{"formula": "otherwise uncovered (110) surface of InAs", "case": "reaction Cl* + H* → HCl(g) (recombinative desorption) at two bonded surface atoms (In-Cl and As-H), in-plane supercell area 1.57 nm²", "xc": "r2SCAN+rVV10", "remark": "not checked against measurements", "reaction energy to the separated products [eV]": 1.22, "reaction energy ΔE before by-product desorption, products adsorbed [eV]": 0.88, "product desorption energy [eV]": 0.33}
{"formula": "surface step CH3OH* → CH3* + OH* on molybdenum/silicon-terminated tetragonal MoSi2(110)", "xc": "rev-vdW-DF2", "remark": "not checked against measurements", "reaction energy at infinite separation of the adsorbed species [eV]": -0.75}
{"formula": "the reaction Mo(NH3)(PF3)2* → Mo(NH3)(PF3)* + PF3* on Mo/N-terminated β-Mo2N(001)", "xc": "optB88-vdW//rev-vdW-DF2", "remark": "this method puts whole depositions too far uphill", "reaction energy at infinite separation of the adsorbed species [eV]": 0.58}
{"formula": "amorphous HfO2 with 6.7 F per nm²", "case": "etch step *HfF4 + HCl(g) → *HfF4-Cl + H (on 1 O), where Cl is shared with Hf (HCl splitting its H-Cl bond), at a site where one Hf atom starts bonded to O at 1.96, O at 2.03, O at 2.03, F at 2.16, F at 2.18, F at 2.25, F at 2.43 Å, 1.19 nm² cell", "xc": "ωB97M-V//r2SCAN+rVV10", "remark": "not checked against measurements; one patch of a glass that a learned potential made; one site of one small amorphous model; other bonds change too; the product isn't quite the equation's; the surface is metastable, as it has a lower form", "reaction energy from the separated reactants to the product [eV]": -1.17}
{"formula": "CoCl2* → CoCl* + Cl* on H-precovered Al/Co-terminated CoAl(110) (6.6 H/nm²)", "case": "slab cell with a surface area of 0.91 nm²", "xc": "optB88-vdW//rev-vdW-DF2", "remark": "this method puts whole depositions too far uphill", "reaction energy at infinite separation of the adsorbed species [eV]": -0.49}
{"formula": "Si3H8* → SiH3SiHSiH3* + H* on the Ni-terminated (100) surface of δ-Ni2Si (b < a < c setting) with 2.9 CH2CHCH2/nm² preadsorbed", "case": "slab cell with a surface area of 1.05 nm²", "xc": "RPBE//rev-vdW-DF2", "remark": "not checked against measurements; the layer rearranges into a higher form than its reference, and a lower one may exist; an adsorbate has partly split; it may split as it lands; an adsorbed state may be short-lived", "reaction energy at infinite separation of the adsorbed species [eV]": -0.07}
{"formula": "reaction CHCHCHCHCHCCHCH* → CHCHCHCHCCHCH* + CH* on Al/Cu-terminated η2-CuAl(001) (axes b < c < a)", "xc": "rev-vdW-DF2", "remark": "not checked against measurements", "reaction energy at infinite separation of the adsorbed species [eV]": 0.39}
{"formula": "reaction Hf(MeCp)2(NH3)* → Hf(MeCp)2* + NH3* on Hf/N-terminated HfN(100)", "xc": "optB88-vdW//rev-vdW-DF2", "remark": "this method puts whole depositions too far uphill", "reaction energy at infinite separation of the adsorbed species [eV]": -1.12}
{"formula": "a-SiO2 slab with a surface OH concentration of 4.1 per nm²", "case": "reaction O-H* + MgCp2 → O-Mg(C5H5)* + CpH (first ligand exchange), A_cell = 1.45 nm²", "xc": "RPBE//r2SCAN+rVV10", "remark": "not checked against measurements; one patch of a glass that a learned potential made; the reference surface relaxed to a lower form", "ΔE_rxn (separated reactants → separated products) [eV]": -0.36, "E(separated products) − E(separated reactants) at the best site found [eV]": -0.32, "net energy change for adsorption plus surface reaction, starting from separated reactants and excluding product desorption [eV]": -0.32, "gaseous product desorption energy [eV]": -0.04}
{"formula": "mono-H-terminated Ge(111), one H per top-layer Ge", "case": "etch step (*Ge)SiI3 + I(g) → *Ge• + SiI4(g) (I• breaking the last Si-Ge back bond, from the Si side), 1.25 nm² slab cell", "xc": "RPBE//r2SCAN+rVV10", "remark": "not checked against measurements; its electronic state is in doubt; without the halogen atom's spin-orbit coupling", "ΔE_rxn (separated reactants → separated products) [eV]": -1.45, "energy change from the separated reactants to the products as adsorbed, desorption not included [eV]": -1.19}
{"formula": "hydroxylated α-Al2O3(0001) with 15.3 bridging OH/nm²", "case": "reaction O-H* + O-SiH(NMe2)2* → (O)2SiH(NMe2)* + HNMe2 (later ligand exchange; following O-H* + SiH(NMe2)3 → O-SiH(NMe2)2* + HNMe2; the grafted Si is bonded to one O of the surface), in-plane supercell area 1.37 nm²", "xc": "r2SCAN+rVV10", "remark": "not checked against measurements; other bonds change too; the by-product is still bonded", "reaction energy ΔE before by-product desorption, products adsorbed [eV]": 0.20, "product desorption energy [eV]": 0.45}
{"formula": "the reaction NH3* → NH2* + H* on Ir(111) precovered with 2.9 CH2CHCH2 per nm²", "case": "1.03 nm² cell", "xc": "optB88-vdW//rev-vdW-DF2", "remark": "not checked against measurements", "reaction energy at infinite separation of the adsorbed species [eV]": 0.01}